First-principles data

According to PBE, La2FeAlO6 [R-3] (remark: doubtful) has a calculated energy gap of 0.00 eV.

According to MACE-MPA-0 (machine-learned potential), Zr2VRu3Si3 [Amm2] has a GH of 86.16 GPa and an isotropic Young's modulus in the Voigt–Reuss–Hill (VRH) scheme of 226.9 GPa.